Computed values

Crystal & Symmetry & System & Method & Remark & Result \\
\hline
SrAl$_2$GeO$_6$ & C2/c & Sb-for-Ge substitution & r2SCAN with HSE06 band edges & - & number of singly occupied orbitals in the +1 charge state 0.00; number of singly occupied orbitals in the 0 charge state 1; number of singly occupied orbitals in the -1 charge state 0.00 \\
Na$_3$AgO$_2$ & Ibam & vacancy on the O sublattice & r2SCAN with HSE06 band edges & further charges may be stable & number of singly occupied orbitals in the +1 charge state 1; number of singly occupied orbitals in the 0 charge state 0.00 \\
Ag$_2$CdZn$_3$Ga$_2$S$_8$ & P1 & vacancy on the Ag sublattice, Wyck. 1a, frac. coords. 0 0 0 & r2SCAN with HSE06 band edges & further charges may be stable & number of singly occupied orbitals in the 0 charge state 1; number of singly occupied orbitals in the -1 charge state 0.00 \\
SrZnSn(PO$_4$)$_2$ & P$\bar{1}$ & F-for-O substitution, 2i site at (0.17, 0.49, 0.39) & r2SCAN with HSE06 band edges & - & number of singly occupied orbitals in the +1 charge state 0.00; number of singly occupied orbitals in the 0 charge state 1; number of singly occupied orbitals in the -1 charge state 0.00 \\
CaGa2Se4 & I422 & Li on Ca's site & r2SCAN+rVV10 with HSE06 band edges & further charges may be stable & number of singly occupied orbitals in the 0 charge state 1; number of singly occupied orbitals in the -1 charge state 0.00 \\
ordered In$_{1.75}$Ga$_{0.25}$O$_3$ & C2/c & Mg-for-Ga substitution & r2SCAN with HSE06 band edges & further charges may be stable & number of singly occupied orbitals in the 0 charge state 1; number of singly occupied orbitals in the -1 charge state 0.00 \\
AgAlTe2 & I-42d & Al on Te's site & r2SCAN+rVV10 with HSE06 band edges & - & number of singly occupied orbitals in the +1 charge state 0.00; number of singly occupied orbitals in the 0 charge state 1; number of singly occupied orbitals in the -1 charge state 0.00; number of singly occupied orbitals in the -2 charge state 1 \\
Nb$_2$O$_2$(Se$_2$O$_5$)(SeO$_3$)$_2$ & Pc & Hf-for-Nb substitution, Wyck. 2a, frac. coords. 0.35 0.49 0.89 & r2SCAN with HSE06 band edges & - & number of singly occupied orbitals in the +1 charge state 0.00; number of singly occupied orbitals in the 0 charge state 1; number of singly occupied orbitals in the -1 charge state 0.00 \\
MgCd$_2$S$_3$ & Imm2 & S self-interstitial & r2SCAN with HSE06 band edges & - & number of singly occupied orbitals in the +1 charge state 1; number of singly occupied orbitals in the 0 charge state 0.00 \\
CdAlSbTe & R3m & Sb-on-Te antisite & r2SCAN+rVV10 with HSE06 band edges & - & number of singly occupied orbitals in the 0 charge state 1; number of singly occupied orbitals in the -1 charge state 0.00 \\
Ta$_2$O$_5$ & Cm & C-for-O substitution, site multiplicity 4, Wyckoff letter b, coordinates 0.43, 0.27, 0.38 & r2SCAN with HSE06 band edges & - & number of singly occupied orbitals in the +4 charge state 0.00; number of singly occupied orbitals in the 0 charge state 0.00; number of singly occupied orbitals in the -1 charge state 1; number of singly occupied orbitals in the -2 charge state 0.00 \\
Pb$_2$ZrTiO$_6$ & R3m & Fe-for-Ti substitution & r2SCAN with HSE06 band edges & further charges may be stable & number of singly occupied orbitals in the +1 charge state 3; number of singly occupied orbitals in the -1 charge state 5; number of singly occupied orbitals in the -2 charge state 4 \\
Ga$_2$Al$_2$As$_2$O$_9$ & Pbam & Si-for-Ga substitution & r2SCAN with HSE06 band edges & - & number of singly occupied orbitals in the +1 charge state 0.00; number of singly occupied orbitals in the 0 charge state 1; number of singly occupied orbitals in the -1 charge state 0.00 \\
TaRuAs & F$\bar{4}$3m & vacancy on the Ru sublattice & r2SCAN with HSE06 band edges & - & number of singly occupied orbitals in the +2 charge state 0.00; number of singly occupied orbitals in the +1 charge state 1; number of singly occupied orbitals in the 0 charge state 0.00; number of singly occupied orbitals in the -1 charge state 1; number of singly occupied orbitals in the -2 charge state 0.00; number of singly occupied orbitals in the -4 charge state 0.00 \\
CaMg3SiN4 & I41/a & Ca on Mg's site, site 16f at 0.01 0.38 0.32 & r2SCAN with HSE06 band edges & - & number of singly occupied orbitals in the +1 charge state 1; number of singly occupied orbitals in the 0 charge state 0.00 \\
α-PbO2-type SnO2 & Pbcn & N on O's site & r2SCAN with HSE06 band edges & - & number of singly occupied orbitals in the +3 charge state 2; number of singly occupied orbitals in the +2 charge state 1; number of singly occupied orbitals in the +1 charge state 0.00; number of singly occupied orbitals in the 0 charge state 1; number of singly occupied orbitals in the -1 charge state 0.00 \\
Nb$_2$PS$_{10}$ & P2$_1$2$_1$2 & vacancy on the S sublattice, direct coordinates 0.17 0.11 0.6, Wyckoff symbol 4c & r2SCAN+rVV10 with HSE06 band edges & From another starting structure this defect rearranged the whole cell, so a lower form exists, its energies are upper limits, and its levels may be wrong & number of singly occupied orbitals in the 0 charge state 0.00; number of singly occupied orbitals in the -1 charge state 1 \\
AgZn$_2$AlSe$_4$ & I$\bar{4}$2m & Ag-on-Zn antisite & r2SCAN with HSE06 band edges & - & number of singly occupied orbitals in the 0 charge state 1; number of singly occupied orbitals in the -1 charge state 0.00 \\
Y$_2$ScN$_3$ & P$\bar{3}$m1 & Mn-for-Sc substitution & r2SCAN with HSE06 band edges & further charges may be stable & number of singly occupied orbitals in the +1 charge state 3; number of singly occupied orbitals in the 0 charge state 4 \\
Rb$_2$Mg$_5$As$_4$ & Cmcm & Li-for-Mg substitution, direct coordinates 0 0.01 0.25, Wyckoff symbol 4c & r2SCAN+rVV10 with HSE06 band edges & further charges may be stable & number of singly occupied orbitals in the 0 charge state 1; number of singly occupied orbitals in the -1 charge state 0.00 \\
ZrOTe & P4/nmm & F on O's site & r2SCAN+rVV10 with HSE06 band edges & further charges may be stable & number of singly occupied orbitals in the +1 charge state 0.00; number of singly occupied orbitals in the 0 charge state 1 \\
Sr$_3$GeO$_5$ & P4/ncc & Eu-for-Sr substitution, direct coordinates 0.25 0.25 -0.01, Wyckoff symbol 4c & r2SCAN with HSE06 band edges & - & number of singly occupied orbitals in the +1 charge state 6; number of singly occupied orbitals in the 0 charge state 7 \\
MgGa$_4$O$_7$ & C2/c & N-for-O substitution, crystallographic site 8f, atomic coordinates (0.2, 0.44, 0.06) & r2SCAN with HSE06 band edges & further charges may be stable & number of singly occupied orbitals in the 0 charge state 1; number of singly occupied orbitals in the -1 charge state 0.00 \\
wadeite (K$_2$ZrSi$_3$O$_9$) & - & vacancy on the K sublattice & r2SCAN with HSE06 band edges & further charges may be stable & number of singly occupied orbitals in the 0 charge state 1; number of singly occupied orbitals in the -1 charge state 0.00 \\